Relaxed structures from a DFT study of Ti on Al's site next to Zn on Al's site in AlN (P63mc)

They can include metastable forms, forms that only their symmetry keeps from distorting, and reference structures, such as a clean host or a free molecule. Many lattices were held, and may come from another functional. Learned potentials proposed many of the starting structures, and made any amorphous part.

A supercell with the defect (78 Al, 80 N, 1 Ti and 1 Zn atoms, charge -1, net moment 1 μB), relaxed in HSE06:
160
Lattice="-12.4285 0 0 6.2142 -5.3817 9.9579 -1.5536 13.4542 0" pbc="T T T"
Al -12.423 1.801 -0.001
Al -10.872 4.479 -0.001
Al -1.558 4.489 0
Al -12.424 7.17 0.001
Al -9.318 7.167 0.001
Al -3.119 7.163 0
Zn -12.403 12.573 0
Al -6.222 12.558 0.001
N -7.744 -0.896 1.904
N -4.682 -0.894 1.901
N -1.675 -0.836 1.863
N -9.302 1.821 1.906
N -6.215 1.797 1.899
N -3.122 1.816 1.898
N -0.003 1.797 1.909
N -10.871 4.479 1.904
N -7.76 4.494 1.899
N -4.67 4.483 1.897
N -1.557 4.484 1.901
N -3.125 7.145 1.899
N 0.012 7.148 1.901
N -9.319 7.168 1.903
N -6.216 7.177 1.898
N -1.563 9.724 1.861
N -10.875 9.859 1.909
N -7.77 9.863 1.903
N -4.663 9.866 1.901
N -10.763 -0.831 2.047
Ti -1.512 11.684 2.349
Al -10.852 0.944 2.515
Al -7.767 0.896 2.487
Al -4.664 0.9 2.486
Al -1.574 0.917 2.489
Al -9.309 3.6 2.492
Al -6.217 3.586 2.489
Al -3.114 3.598 2.488
Al -0.003 3.59 2.489
Al -10.868 6.269 2.493
Al -7.763 6.282 2.493
Al -4.673 6.27 2.492
Al -1.556 6.276 2.486
Al -3.12 8.936 2.489
Al 0.005 8.941 2.489
Al -9.322 8.963 2.49
Al -6.215 8.968 2.49
Al -10.828 11.655 2.516
Al -7.767 11.659 2.493
Al -4.691 11.667 2.493
N -9.294 -1.803 4.418
N -6.207 -1.794 4.393
N -3.109 -1.792 4.392
N 0.003 -1.793 4.446
N -7.765 0.897 4.393
N -4.66 0.898 4.39
N -1.556 0.906 4.391
N 1.56 0.927 4.418
N -9.315 3.597 4.395
N -6.216 3.588 4.389
N -3.108 3.591 4.388
N -0.002 3.595 4.391
N -7.764 6.281 4.391
N -4.666 6.278 4.391
N -1.554 6.279 4.386
N 1.557 6.278 4.394
N -9.318 8.964 4.391
N -6.213 8.968 4.39
N -3.109 8.965 4.386
N 0.004 8.964 4.39
Al -7.756 -0.896 4.991
Al -4.657 -0.897 4.984
Al -1.546 -0.895 4.974
Al 1.561 -0.893 4.96
Al -9.313 1.802 4.988
Al -6.213 1.793 4.979
Al -3.108 1.797 4.98
Al -0.002 1.8 4.985
Al -7.763 4.491 4.988
Al -4.662 4.485 4.979
Al -1.556 4.488 4.98
Al 1.554 4.485 4.98
Al -9.317 7.173 4.987
Al -6.216 7.177 4.997
Al -3.109 7.176 4.978
Al -0.001 7.174 4.978
Al -7.766 9.866 4.978
Al -4.657 9.867 4.977
Al -1.55 9.87 4.974
Al 1.556 9.861 4.985
N -6.218 -3.584 6.868
N -3.099 -3.585 6.868
N 0.001 -3.597 6.882
N 3.105 -3.591 6.883
N -7.761 -0.894 6.889
N -4.659 -0.898 6.883
N -1.558 -0.891 6.881
N 1.561 -0.893 6.876
N -6.212 1.79 6.878
N -3.108 1.794 6.88
N -0.003 1.798 6.884
N 3.113 1.794 6.883
N -7.766 4.483 6.885
N -4.66 4.477 6.867
N -1.556 4.485 6.88
N 1.551 4.482 6.877
N -9.322 7.175 6.884
N -6.218 7.174 6.893
N -3.104 7.177 6.867
N -0.003 7.174 6.874
Al 0.002 -1.794 7.447
Al -6.212 -1.797 7.477
Al -3.103 -1.795 7.472
Al 3.108 -1.792 7.463
Al -7.765 0.899 7.474
Al -4.659 0.895 7.471
Al -1.555 0.897 7.47
Al 1.554 0.896 7.461
Al -6.208 3.587 7.466
Al -3.11 3.588 7.474
Al -0.003 3.591 7.472
Al 3.105 3.587 7.469
Al -7.771 6.277 7.515
Al -4.653 6.274 7.481
Al -1.558 6.281 7.471
Al 1.549 6.278 7.466
Al -6.212 8.981 7.482
Al -3.109 8.967 7.469
Al -0.002 8.967 7.469
Al 3.111 8.973 7.466
N -4.659 -4.357 9.334
N -4.555 6.214 9.333
N -1.553 -4.485 9.371
N 1.553 -4.483 9.371
N 4.657 -4.468 9.36
N -6.224 -1.775 9.375
N -3.093 -1.774 9.37
N 0.001 -1.795 9.359
N 3.104 -1.788 9.366
N -4.657 0.892 9.37
N -1.549 0.898 9.369
N 1.546 0.89 9.364
N 4.658 0.9 9.373
N -6.204 3.574 9.359
N -3.098 3.567 9.373
N -0.003 3.588 9.37
N 3.082 3.56 9.359
N 4.553 6.215 9.397
N -1.542 6.278 9.367
N 1.522 6.275 9.356
Al 4.648 4.441 9.938
Al 3.067 7.187 9.938
Al -3.11 -3.576 9.956
Al -0.004 -3.588 9.953
Al 3.105 -3.582 9.955
Al -1.545 -0.893 9.953
Al 1.548 -0.9 9.951
Al 0 1.796 9.954
Al -4.653 4.484 9.956
Al -1.558 4.486 9.956
Al 1.551 4.487 9.954
Al -3.106 7.166 9.956
